r²SCAN with HSE06 band edges predicts that a N substitutional on O (N(O)) in rutile GeO2 has a ZPL position for hole capture by a center of charge -1 of 2.41 eV, a relaxation energy E_rel (hole capture, initial charge -1) of 1.06 eV, an avg. phonon energy (h⁺ capture at q = -1) of 65 meV, a lower-bound Huang-Rhys factor for capture of a hole by the defect with charge -1 of 16.2, a classical activation barrier to radiationless hole capture at a centre of charge -1 of 0.43 eV and an emission maximum assuming radiative hole capture by a center of charge -1 of 1.35 eV.

PBE0 gives the complex formed by a B substitutional on Si and a N substitutional on O (B(Si)–N(O)) in α-quartz SiO2 (P3221) (remark: B_Si–N_O(+2) has rearranged away from the named sites; the host may rearrange around B_Si–N_O(+2)) a binding energy (isolated defects minus complex) for B(Si)^+ + N(O)^+ → (B(Si)–N(O))^2+ of 2.77 eV.

r²SCAN gives orthorhombic LaS2(100) (S termination above LaS, from the bulk band edges) an EA of 4.39 eV.

r²SCAN+rVV10 gives Hf4Ba5S13(100) (I4/mmm) (Hf4Ba5S13 termination above Hf4Ba5S13, from the bulk band edges) an EA of 4.09 eV.

r²SCAN+rVV10 predicts that the (100) surface of Bi2Se3 (C2/m) (ending in Se over Bi and Se) has an out-of-plane displacement of outer selenium atoms (positive away from the slab centre) of -0.16 angstrom.

RPA+ on r²SCAN's orbitals gives He interstitial migration in Ge (q = 0) a migration energy for three-dimensional diffusion of 0.62 eV.

r²SCAN+rVV10 with HSE06 band edges gives O on N's site in C9H7AgN2 (P21) (site 2a at 0.02 0.51 0.29, in equilibrium with the phases into which the crystal would decompose) a formation energy (E_F = E_g/2) of 2.67 eV.

r²SCAN+rVV10 gives a dilute Mn solute in zinc-blende HgSe (F-43m) (remark: it replaces Hg; with a chemical potential of -0.46 eV for the replaced atom) a dissolution energy from the elemental solute of -1.71 eV.

HSE06 gives a disordered solid solution of MoSe1.5S0.5 (P63/mmc) a bandgap calculated with spin–orbit coupling (SOC) of 1.40 eV, a calculated minimum vertical gap between the valence and conduction bands of 1.87 eV and a calculated bandgap bowing coefficient b of 0.02 eV.

r²SCAN gives the (100) surface of Bi4Ge3O12 (I-43d) (ending in half a plane of Ge over 2 O) an occupied surface-state energy referenced to the valence band top of 0.47 eV, an unoccupied surface-state depth (E_c − E_ss) of 0.93 eV and a mean of the two principal surface stresses (tension positive) of -0.6 N/m.

HSE06 predicts that a Cl substitutional on S (Cl(S)) in zinc-blende ZnS (F-43m) has a total magnetic moment in charge state +1 of 0 μ_B.

r²SCAN predicts that a disordered solid solution of Y3Ru0.25Rh0.75 (Pnma) has an alloy mixing energy E_mix of 2.2 meV per atom, a mixing enthalpy interaction parameter of 0.047 eV per shared site, a total spin moment per atom of 0.10 μ_B/atom, a crystal density of 5.64 g cm⁻³ and a departure of the cell volume from Vegard's law (positive if larger) of 0.1 %.

r²SCAN+rVV10 with HSE06 band edges predicts that a Pm substitutional on Hg (Pm(Hg)) in Hg3MgTe4 (P-43m) (at the allowed chemical potentials that minimize its formation energy) has a formation energy (E_F = E_g/2) of 1.08 eV.

HSE06 gives In4CuAg3Te8(001) (P-4) (a half-occupied layer of Te termination above AgIn, 2 Te, AgIn, 2 Te and CuIn, from the bulk band edges) an EA of 3.82 eV.

r²SCAN gives GeV4S8(110) (I-4m2) (2 S termination above 2 S and 2 V) an out-of-plane displacement of outer sulfur atoms (positive away from the slab centre) of 0.01 angstrom.

r²SCAN gives Ni4La3P4O2(001) (I4/mmm) (La termination above 2 O and, on the other side, P termination above 2 Ni) an average isotropic surface stress (positive = tensile) of -0.2 N/m.

r²SCAN with HSE06 band edges predicts that Na on Ca's site in Ca3(PO4)2 (R-3m) (site 6c at 0 0 0.2, in the growth that favours it most) (remark: further charges may be stable) has a formation energy (E_F = E_g/2) of -1.19 eV.

HSE06 gives the (110) surface of Cu3PSe2S2 (Pmn21) (ending in Cu over Se, from the bulk band edges) an EA of 3.68 eV.

HSE06 predicts that the complex formed by a N substitutional on P and a Zn substitutional on Ga (N(P)–Zn(Ga)) in GaP has a binding energy (isolated defects minus complex) for N(P)^0 + Zn(Ga)^- → (N(P)–Zn(Ga))^- of 0.20 eV.

r²SCAN with HSE06 band edges gives Cs vacancy in CsK2Ho(PO4)2 (P-3m1) (in the growth that favours it most) (remark: further charges may be stable) a formation energy (E_F = E_g/2) of -0.28 eV.

r²SCAN predicts that the (10-14) surface of LiHF2 (R-3m) (ending in F over LiH) has an occupied surface-state energy referenced to the valence band top of 0.56 eV, an unoccupied surface-state depth (E_c − E_ss) of 0.23 eV and a mean of the two principal surface stresses (tension positive) of -0.5 N/m.

HSE06 gives IrY6O12(10-11) (R-3) (O termination above O and Y, from the bulk band edges) an EA of 4.84 eV.

r²SCAN gives L12 Ir3Sc(100) (a half-occupied layer of Ir termination above ScIr) an E_surf of 2.65 J/m^2.

r²SCAN with HSE06 band edges gives Cd on the K site (Cd(K)) in K2CdSe2O6 (R-3m) (at the allowed chemical potentials that minimize its formation energy) a defect formation energy of the +1 charge state for E_F at the valence band edge of -0.85 eV, a defect formation energy of the 0 charge state for E_F at the valence band edge of 2.29 eV, a defect formation energy of the -1 charge state for E_F at the valence band edge of 5.81 eV, a defect formation energy of the -2 charge state for E_F at the valence band edge of 10.93 eV and a defect formation energy of the -3 charge state for E_F at the valence band edge of 15.69 eV.

HSE06 gives a Mg vacancy defect (Vac(Mg)) in MgBi2O5 (Pbca) (remark: further charges may be stable) an ε(3+/2+) − E_v of 0.89 eV, an E_c − ε(3+/2+) of 0.77 eV, an ε(2+/2−) − E_v of 0.93 eV and an E_c − ε(2+/2−) of 0.74 eV.

HSE06 gives the complex formed by a Mg substitutional on Ga and a P substitutional on N (Mg(Ga)–P(N)) in GaN (remark: Mg_Ga–P_N(+5) may not be converged; Mg_Ga–P_N can rearrange into a lower defect) a total magnetic moment in charge state +5 of 0 μ_B.

HSE06 predicts that Ta2Zn4O9(0001) (P-3c1) (Zn termination above 3 O, from the bulk band edges) has an EA of 2.22 eV.

r²SCAN gives an isolated Cu solute atom in isoferroplatinum (Pt3Fe) (remark: it replaces Fe; with a chemical potential of -0.96 eV for the replaced atom) a dissolution energy from the elemental solute of -0.30 eV.

r²SCAN gives vacancy-mediated Zn diffusion on the B sublattice in BAs (F-43m) (zinc-blende, q = -4) (remark: The guest and the vacancy have formal charges of one sign, so they may repel, and be kept together only by the definition; In r2SCAN a form with the empty site further from the guest, or the host further rearranged, lies up to 0.2 eV below the lowest compact form; The r2SCAN search in 216 sites also met a path whose top is at only about 3.1 eV) a migration barrier in all three dimensions of 3.75 eV and a maximum saddle-point energy of jumps in which the solute moves of 1.47 eV.

r²SCAN+rVV10 predicts that Fe2La2I(10-14) (P63/mmc) (2 La termination above Fe2I) has an E_surf of 1.15 J/m^2.

r²SCAN predicts that Zr4BN2(100) (Cmcm) (Zr4BN2 termination above Zr4BN2) has a work function of 3.41 eV.

r²SCAN+rVV10 gives CuGaF6 (C2/m) an average volume per atom of 11.2 Å3/atom.